the aqueous oxidation of the Si-Si bond of Si(SiH3)F2-SiH3 (a cluster model of silicon) by H2O2 with F⁻, 3 further explicit waters, etchant at 1 mol/L, its parts already together, multistep oxidation | DLPNO-CCSD(T)/CBS//B3LYP-D4 plus ωB97M-V/SMD solvation (remark: this method missed its lab check) | Gibbs energy of the reactant complex relative to the separated reactants (25 °C) 23.5 kJ/mol | Gibbs energy of the first transition state relative to the separated reactants (Si-O forms and 2 H transfers, 25 °C) 29.5 kJ/mol | Gibbs energy of the intermediate relative to the separated reactants (adduct, 25 °C) 12.5 kJ/mol | Gibbs energy of the second transition state relative to the separated reactants (Si-O forms, Si-Si breaks, O-O breaks and 3 H transfers, 25 °C) 34.4 kJ/mol | Gibbs energy of the product complex relative to the separated reactants (25 °C) -570.1 kJ/mol